With r2SCAN, with independent particles, we obtain for iridium monoboride (IrB) (P-6m2) an extinction coefficient κ of the film at a wavelength of 193 nm of 1.81, a thin-film refractive index (n) at λ = 193 nm of 2.25 and a layer thickness d (OD = 3, λ = 193 nm) of 58 nm. With r²SCAN, we obtain for Li6CaBiSb2 (Immm) (spin-unpolarized) a K0 of 30 GPa. With r²SCAN, we obtain for the (111) surface of Mo4ReSi3 (I4/mcm) a γ_surf of 2.54 J/m^2. With GGA-PBEsol, we obtain for Fe7Ga4Al20 (Pm-3) a crystallographic density Dx of 4.65 g cm⁻³ and a formation energy with respect to competing phases of 11 meV per atom. Calculations on HfTiN2 (Fd-3m) with Eliashberg theory (on r2SCAN's linear response, with PBEsol's spin-orbit correction) yield a Sommerfeld constant from r2SCAN with any spin-orbit coupling correction included of 6.77 mJ/(mol K²), a Tc (anisotropic Eliashberg, r2SCAN, any SOC correction included) of 12.9 K, an electron-phonon coupling constant of 0.84, an isotropic Eliashberg Tc of 12.2 K, a relative width of the superconducting gap distribution on the Fermi surface in r2SCAN, with any spin-orbit coupling correction of 42 % and a clean-limit London penetration depth (r2SCAN, with any spin-orbit correction) of 41 nm. In experiments on Bi2Ti2O7 (Fd-3m), the static permittivity is 104. Calculations on bismuth pyrotitanate (Bi2Ti2O7) (P21) with r2SCANh yield an εs of 66.1. Calculations on CuBi (Pmma) with r2SCAN+rVV10 yield a K0 of 48 GPa. Calculations on CuRhO2 (P63/mmc) with r2SCAN+U yield a crystallographic density Dx of 7.02 g cm⁻³ and a formation energy with respect to competing phases of -49 meV per atom. With Boltzmann equation in PET-MAD, on a structure that the potential relaxed and DFT didn't, we obtain for CaHgO2 (R-3m) (temperature: 300) a directionally averaged lattice contribution to the thermal conductivity at 300 K (MLFF + BTE) of 13.70 W/(m K), a maximum directional lattice thermal conductivity κ_lat at T = 300 K (BTE with MLIP force constants) of 16.76 W/(m K), a min. principal κL (300 K, BTE, MLIP) of 12.18 W/(m K), a MLIP-based Boltzmann-transport lattice thermal conductivity anisotropy (highest/lowest direction) at 300 K of 1.38, a mean phonon thermal conductivity κph at 300 K for isotopically pure material (Boltzmann transport, machine-learned force field) of 13.91 W/(m K) and a phonon ⟨Γ/ω⟩ at 300 K (MLIP, BTE) of 2.26 %. With r2SCAN+rVV10, we obtain for a (110)-oriented surface of HgCd2SeS2 (Cmc21) a γ_surf of 0.40 J/m^2. With r²SCAN, we obtain for V2P2O7 (C2/c) an average volume per atom of 11.1 A^3/atom. With r²SCAN, we obtain for a (102)-oriented surface of LiCrN2 (I-42d) a γ_surf of 1.35 J/m^2.